DFT results

Within LDA, the (110) surface of Ag2ZnF5 (Cmcm) (8.0 Å film) is found to have an electron affinity χ of 6.87 eV. Within r²SCAN, the KCN(010) surface (Cc) (slab thickness = 10.9 Å) is found to have an electron affinity χ of 0.61 eV.